antipolar Pbca Hf0.5Zr0.5O2 (100) slab in vacuum (6 cation layers), 10.0 x 5.2 x 5.1 Å reference cell for hkl, interleaved Hf and Zr planes, top and bottom surfaces each with 1 HF adsorbed per 27 Å² cell | r²SCAN+rVV10 (remark: not checked against measurements; the bare film is only metastable) | integral adsorption energy per HF, starting from the uncovered film (negative for exothermic uptake): -2.498 eV
a free-standing (010) film of 6 cation layers cut from non-polar orthorhombic (Pbcn) ZrO2, indexed on a 5.0 × 5.6 × 5.2 Å cell, with 2 H2O taken up on each face per 26 Å² cell | LDA on r²SCAN+rVV10 geometries (remark: the same calculation in r2SCAN+rVV10 missed its lab check; the Pbcn crystal isn't quite a minimum; the bare film is only metastable; it may have no barrier to the lower form; only metastable) | integral adsorption energy per H2O, starting from the uncovered film (negative for exothermic uptake): -2.469 eV
isolated slab with 12 metal-atom layers built from bulk ferroelectric Pca21 HfO2 in the (101) orientation, c as the polar axis, uptake of 3 H2O per surface plus transfer of 1 H⁺ from the positive to the negative surface, cell area 36 Å² | PBEsol on r²SCAN+rVV10 geometries (remark: not checked against measurements; the bare film is only metastable) | H2O adsorption energy per cell relative to the bare film (negative = favorable): -10.456 eV